DFT results

Task: estimate the r2SCAN+U result for CoP2O6 (C2/c) (at 300 K).
Answer: median free path (heat carriers) 11 nm, median speed (heat carriers) 3.2 km/s and median lifetime (heat carriers) 3.9 ps